Crystal; Space group; System; Theory; Formation energy from the elements [eV atom⁻¹]; observed
radium titanium tin oxide (Ra2TiSnO6); Fm-3m; -; HSE06; -2.6; -
barium tellurite; P41; -; r2SCAN; -2.1; -
Ge2Ni11O16; P-1; -; r²SCAN+U; -1.4; -
stannic oxide; Pbcn; -; HSE06; -1.7; SnO2 (tetragonal, P42/mnm): formation enthalpy = -581 kJ/mol (293 K)
barium lead aluminum oxide (BaPbAl4O8); Ama2; -; r2SCAN; -3.0; -
cesium indium oxide (CsInO2); Pnma; -; r2SCAN; -1.6; -
sodium tantalum oxide (NaTaO2); P-6m2; -; r2SCAN; -2.4; -
Sc-Zr-Pd compound ScZrPd6; I4mm; -; r2SCAN; -0.8; -
barium dysprosium silver telluride (BaDyAgTe3); Cmcm; -; r²SCAN+rVV10; -1.5; -
platinum hafnium oxide (PtHfO4); P2/m; -; r2SCAN; -2.2; -
cadmium aluminum sulfide; Pc; -; r2SCAN; -1.2; -
magnesium aluminum zirconium nitride (MgAl2Zr7N11); Cm; -; r2SCAN; -1.7; -
Cd-Bi compound CdBi2; Pnnm; -; r²SCAN+rVV10; 0.1; -
cesium aluminum silicide (Cs3Al3Si20); Pm-3n; -; r2SCAN; -0.1; -
titanium osmium boride (TiOs7B16); P-6m2; without spin polarization; r2SCAN; -0.3; -
Ge3Si4Sr; R-3m; -; r2SCAN; -0.2; -